Simulation summary

YInAlN3 (I4mm) (at 2.5 GPa) was studied in PBEsol, where its length of lattice vector a equals 3.281 Å, its cell parameter along the c axis equals 13.25 Å, its calculated density equals 6.353 g cm⁻³, its mean nearest-neighbour (NN) spacing equals 2.085 Å, its min. In–1NN distance equals 2.120 Å and its longest center-to-vertex distance in the In coordination polyhedron equals 2.445 Å.
Within PBE, PbGe2Se3 (P-3m1) (+0.8% biaxial strain in the (0001) plane) is found to have a length of lattice vector a of 4.155 Å, a cell parameter along the c axis of 10.13 Å, a calculated density of 6.460 g cm⁻³, a mean nearest-neighbour (NN) spacing of 2.900 Å, a min. Se–1NN distance of 2.864 Å and a longest center-to-vertex distance in the Se coordination polyhedron of 3.077 Å.
TiYSc2O6 (R32) (at 15 GPa) was studied in PBE, where its length of lattice vector a equals 5.449 Å, its cell parameter along the c axis equals 13.21 Å, its calculated density equals 4.731 g cm⁻³, its mean nearest-neighbour (NN) spacing equals 1.990 Å, its min. Sc–1NN distance equals 2.011 Å and its longest center-to-vertex distance in the Sc coordination polyhedron equals 2.080 Å.
Within PBEsol, TiSi2O6 (C2) (+0.8% uniaxial strain along [010]) is found to have a length of lattice vector a of 9.396 Å, a cell parameter along the b axis of 5.005 Å, a cell parameter along the c axis of 5.695 Å, a calculated density of 2.481 g cm⁻³, a mean nearest-neighbour (NN) spacing of 1.647 Å and a min. Ti–1NN distance of 1.802 Å.
Within PBE, ordered Sn0.1Si0.4Ge0.5 (I-4m2) is found to have a length of lattice vector a of 4.037 Å, a cell parameter along the c axis of 28.68 Å, a calculated density of 4.221 g cm⁻³ and a mean nearest-neighbour (NN) spacing of 2.458 Å.
Within PBE+D3(BJ), HfZr3S2Se6 (Pm) (+3% uniaxial strain along [010]) is found to have a length of lattice vector a of 6.371 Å, a cell parameter along the b axis of 3.819 Å, a cell parameter along the c axis of 11.93 Å, a calculated density of 5.667 g cm⁻³, a mean nearest-neighbour (NN) spacing of 2.613 Å and a min. Hf–1NN distance of 2.552 Å.
In6SbAs2P3 (P31m) was studied in PBE, where its length of lattice vector a equals 7.507 Å, its cell parameter along the c axis equals 7.141 Å, its calculated density equals 5.020 g cm⁻³, its mean nearest-neighbour (NN) spacing equals 2.628 Å, its min. As–1NN distance equals 2.641 Å and its longest center-to-vertex distance in the As coordination polyhedron equals 2.695 Å.
Measurements on unstrained NaMnO2 (β, Pmmn) find a density of 4.2 g/cm³. NaMnO2 (P-1) (+0.5% uniaxial strain along [001]) was studied in PBE, where its length of lattice vector a equals 2.851 Å, its cell parameter along the b axis equals 3.259 Å, its cell parameter along the c axis equals 5.603 Å, its calculated density equals 4.043 g cm⁻³, its mean nearest-neighbour (NN) spacing equals 2.031 Å and its min. O–1NN distance equals 1.918 Å.